crystal  space group  case  functional  remark  result  experimental value
C38H40Cl6N6O2S2  P-1  at 2 GPa  rVV10  -  directional harmonic mean hole mass ⟨1/mh*⟩⁻¹ 0.841 mₑ  -
Te  R3̄, #148  at 1.5 gigapascals  DFT (LDA)  doubtful: the gap is so narrow that the bands may be inverted  directional harmonic mean hole mass ⟨1/mh*⟩⁻¹ 0.152 mₑ  Te (P3121) at ambient pressure: hole mass = 0.19 m_e (density-of-states)
Ga₄Se₃S  P6₃mc, #186  +2.4% axial strain along [11̄00] at fixed cross-section  rev-vdW-DF2  -  directional harmonic mean hole mass ⟨1/mh*⟩⁻¹ 0.225 mₑ; E(ε) − E(0) 3.581 meV per atom; uniaxial tensile stress (negative in compression) 2.121 GPa  -
barium strontium nickel oxide (Ba₃SrNi₄O₈)  Imm2, #44  +0.5% [001] uniaxial strain  DFT-PBEsol  doubtful: the gap is so narrow that the bands may be inverted  directional harmonic mean hole mass ⟨1/mh*⟩⁻¹ 1.127 mₑ  -
ZnScAlSeTe₃  P1, #1  -  DFT-PBEsol  -  directional harmonic mean hole mass ⟨1/mh*⟩⁻¹ 0.701 mₑ  -
Rb2AgTlF6  C2/m  +1% uniaxial strain along [100]  DFT-r2SCAN  doubtful  directional harmonic mean hole mass ⟨1/mh*⟩⁻¹ 1.895 mₑ  -
C₁₀H₁₈Br₂N₄S₂Sn  P1̄, #2  -  r2SCAN+D3(BJ)  doubtful: the cell's symmetry or starting geometry may have kept it from a lower structure  directional harmonic mean hole mass ⟨1/mh*⟩⁻¹ 3.479 mₑ  -
Ca₃SiO₅  I4/mcm, #140  -  MVS  doubtful  directional harmonic mean hole mass ⟨1/mh*⟩⁻¹ 1.291 mₑ  -
C2Br3N  Cmc21  at 3 GPa  DFT-r2SCAN  -  directional harmonic mean hole mass ⟨1/mh*⟩⁻¹ 1.252 mₑ  -
C₂₀H₈S₂  P2₁/c, #14  at 2 gigapascals  rVV10  doubtful  directional harmonic mean hole mass ⟨1/mh*⟩⁻¹ 4.238 mₑ  -
N  P6₃/mmc, #194  (0001) plane strained biaxially by +2%  r2SCAN+D3(BJ)  doubtful: two programs disagree under rev-vdW-DF2  directional harmonic mean hole mass ⟨1/mh*⟩⁻¹ 2.968 mₑ  -
indium gallium nitride (InGa₃N₄)  R3m, #160  +4.5% [0001]/[11̄00] shear strain  DFT-PBEsol  -  directional harmonic mean hole mass ⟨1/mh*⟩⁻¹ 0.324 mₑ; E(ε) − E(0) 5.708 meV per atom; shearing stress 3.325 GPa  -
C₂Cl₄N₃P  Cmcm, #63  at 1 gigapascals  MS0  -  directional harmonic mean hole mass ⟨1/mh*⟩⁻¹ 1.756 mₑ  -
Bi₂In₂Sb₂S₉  C2/m, #12  -  rev-vdW-DF2  doubtful  directional harmonic mean hole mass ⟨1/mh*⟩⁻¹ 0.646 mₑ  -
B2 CaO  -  at 4 gigapascals  rSCAN  -  directional harmonic mean hole mass ⟨1/mh*⟩⁻¹ 0.731 mₑ  -
sodium rhodium selenide (NaRhSe₂)  R3̄m, #166  -  DFT (LDA)  -  directional harmonic mean hole mass ⟨1/mh*⟩⁻¹ 1.497 mₑ  -